Zr at the Mo(110)/TiN(111) coincidence interface with Ti-terminated TiN, one solute atom per 0.98 nm², matched at 14:13 surface cells, rotated by 0.8°, TiN strained by 0.2% and -2.7% by PBEsol (remark: the same calculation in r2SCAN missed its lab check; an idealized interface, with no sites tried inside the TiN) -> solute-induced change in the work of separation per solute atom in the Rice-Wang model, solute on the Mo side after fracture (negative = embrittling) -1.13 eV
RuAl(110)/O-terminated α-quartz SiO2(0001) coincidence interface with W substituted on Ru sites, one solute atom per 1.26 nm², matched at 10:6 surface cells, rotated by 0°, SiO2 strained by 1.1% and -1% by PBEsol (remark: the same calculation in r2SCAN missed its lab check; an idealized interface, with no sites tried inside the SiO2; the partner has distorted; the interface was relaxed in a higher electronic state; the conductor would break within itself first; the fracture surfaces are metastable; the bare oxygen-rich face may have a lower form) -> change in ideal work of separation per segregant atom, Rice-Wang thermodynamic model, segregant on the RuAl fracture surface (negative if embrittling) 0.25 eV
Cu in place of Si at the MoSi2(110) (tetragonal) / TaN(0001) (WC-type, Ta-terminated) coincidence interface, one solute atom per 0.71 nm², matched at 4:9 surface cells, rotated by 0.1°, TaN strained by 2.8% and 2.5% by r2SCAN (remark: this method missed its lab check; an idealized interface, with no sites tried inside the TaN; the host has moments that may be an artifact; the conductor would break within itself first) -> change in ideal work of separation per segregant atom, Rice-Wang thermodynamic model, segregant on the MoSi2 fracture surface (negative if embrittling) 0.12 eV, ΔW_sep (solute on the MoSi2 fracture surface) 0.03 J/m2
interstitial F at the coincidence interface of tetragonal MoSi2(110) with N-terminated wurtzite AlN(000-1), one solute atom per 0.71 nm², matched at 4:9 surface cells, rotated by 0.1°, AlN strained by -2.8% and -3.1% by PBEsol (remark: the same calculation in r2SCAN missed its lab check; an idealized interface, with no sites tried inside the AlN; a lower, rearranged form isn't counted; a lower, rearranged form on a fracture surface isn't counted; the conductor would break within itself first; the fracture surfaces are metastable) -> change in ideal work of separation per segregant atom, Rice-Wang thermodynamic model, segregant on the MoSi2 fracture surface (negative if embrittling) -1.08 eV
Ag segregated at the Σ5 (310)[001] symmetric tilt grain boundary in fcc Ir, one solute atom per 0.94 nm² by PBEsol (remark: only its sign in r2SCAN was checked against measurements) -> Rice-Wang embrittlement energy per solute atom, signed negative for embrittlers and positive for cohesion enhancers, solute not redistributed after cleavage -0.54 eV
Ta at the coincidence interface of Ru(0001) with two sheets of graphene, one solute atom per 0.82 nm², matched at 13:16 surface cells, rotated by 13.9°, graphene strained by -1% and -1% by RPBE+D4 (remark: the same calculation in r2SCAN missed its lab check; an idealized interface, with no sites tried inside the graphene; its dispersion energy is unsure; its electronic state is unsure) -> solute-induced change in the work of separation per solute atom in the Rice-Wang model, solute on the Ru side after fracture (negative = embrittling) -0.28 eV
Mg-for-Co substitution at the Si-terminated CoSi2(111) ∥ 2L graphene CSL interface, one solute atom per 1.10 nm², matched at 3:7 surface cells, rotated by 10.9°, graphene strained by 0.1% and 0.1% by r2SCAN+rVV10 (remark: the same calculation in r2SCAN missed its lab check; an idealized interface, with no sites tried inside the graphene) -> change in ideal work of separation per segregant atom, Rice-Wang thermodynamic model, segregant on the CoSi2 fracture surface (negative if embrittling) 0.21 eV, ΔW_sep (solute on the CoSi2 fracture surface) 0.03 J/m2
Mg substituting for Cu at the Al-terminated θ-CuAl2(001)/bilayer graphene coincidence interface, one solute atom per 1.08 nm², matched at 3:20 surface cells, rotated by 15°, graphene strained by 3.5% and -0.4% by r2SCAN+rVV10 (remark: the same calculation in r2SCAN missed its lab check; an idealized interface, with no sites tried inside the graphene; a lower, rearranged form isn't counted; may depend strongly on the coverage; a lower, rearranged form on a fracture surface isn't counted) -> change in ideal work of separation per segregant atom, Rice-Wang thermodynamic model, segregant on the CuAl2 fracture surface (negative if embrittling) -0.07 eV, ΔW_sep (solute on the CuAl2 fracture surface) -0.01 J/m2
Mg at the Ru(0001)/TiN(111) coincidence interface with N-terminated TiN, one solute atom per 1.01 nm², matched at 16:13 surface cells, rotated by 13.9°, TiN strained by 0.3% and 0.3% by RPBE (remark: the same calculation in r2SCAN missed its lab check; an idealized interface, with no sites tried inside the TiN) -> change in ideal work of separation per segregant atom, Rice-Wang thermodynamic model, segregant on the TiN fracture surface (negative if embrittling) -0.78 eV
W substituting for Ni at the Σ5 (310)[001] symmetric tilt grain boundary in fluorite NiSi2, one solute atom per 0.92 nm² by RPBE (remark: not checked against measurements; may depend strongly on the coverage; the fracture surfaces are metastable; the cut leaves faces that lie above the crystal's plain ones) -> Rice-Wang embrittlement energy per solute atom, signed negative for embrittlers and positive for cohesion enhancers, solute not redistributed after cleavage 0.53 eV
interstitial B at the coincidence interface of Al-terminated θ-CuAl2(001) with Ta-terminated WC-type TaN(0001), one solute atom per 1.08 nm², matched at 3:15 surface cells, rotated by 15°, TaN strained by 0.1% and -3.7% by PBEsol (remark: the same calculation in r2SCAN missed its lab check; an idealized interface, with no sites tried inside the TaN; the fracture surfaces are metastable; may depend strongly on the coverage; the conductor would break within itself first) -> change in ideal work of separation per segregant atom, Rice-Wang thermodynamic model, segregant on the TaN fracture surface (negative if embrittling) 0.04 eV
S-substituted Ir site at the metastable IrAl(110)–O-terminal α-quartz SiO2(0001) coincidence-lattice interface, one solute atom per 1.27 nm², matched at 10:6 surface cells, rotated by 0°, SiO2 strained by 1.4% and -0.6% by RPBE (remark: the same calculation in r2SCAN missed its lab check; an idealized interface, with no sites tried inside the SiO2; the partner has distorted; the clean interface may be only metastable; the fracture surfaces are metastable; the conductor would break within itself first; the bare oxygen-rich face may have a lower form) -> change in ideal work of separation per segregant atom, Rice-Wang thermodynamic model, segregant on the IrAl fracture surface (negative if embrittling) -1.52 eV